First-principles data

With HSE06, we obtain for a neutral zinc-site vacancy (V(Zn)) (site 6 of 7) in monoclinic ordered Mg0.125Zn0.875O (No. 8) (32-atom cell) a theoretical largest E_g near the Fermi energy of 1.866 eV, a theoretical energy gap between occupied and unoccupied states of 0.339 eV, a net spin magnetisation per cell of 2 μ_B and a largest atomic spin magnetic moment of 0.520 μ_B. With PBEsol, we obtain for the rhombohedral CuAl4 (11-20) surface (No. 166) (11.2 Å film) a WF of 4.23 eV. With HSE06, we obtain for the monoclinic Ba2CaIn2Sb4 (0 1 0) surface (No. 12) (5.1 Å film) (remark: doubtful: this k-mesh is coarse for a metal) an IP of 3.58 eV. Calculations on the hexagonal Mn3N (11-20) surface (No. 187) (6.4 Å film) with PBEsol (remark: doubtful) yield a near-Fermi-level density of states (DOS, window half-width ≈ 0.2 eV) of 0.863 states/eV per atom, a spin polarization near the Fermi level of 17.65 % and a largest atomic spin magnetic moment of 2.615 μ_B. Calculations on a neutral iron-site vacancy (V(Fe)) in tetragonal YFe2BSi (No. 107) (25-atom cell) with BEEF-vdW yield a near-Fermi-level density of states (DOS, window half-width ≈ 0.4 eV) of 0.776 states/eV per atom, a spin polarization near the Fermi level of -30.50 %, a net spin magnetisation per cell of 13.03 μ_B and a largest atomic spin magnetic moment of 1.666 μ_B. With TM, we obtain for the (100) surface of Cu8Al (I4/mmm) (7.6 Å film) a WF of 4.55 eV. Calculations on the trigonal Pd2NiSb6 (10-10) surface (No. 162) (17.2 Å film) with PBEsol yield a WF of 4.63 eV. With LDA, we obtain for the tetragonal cobalt digermanide (1 0 1) surface (No. 140) (9.4 Å film) a near-Fermi-level density of states (DOS, window half-width ≈ 0.2 eV) of 0.624 states/eV per atom.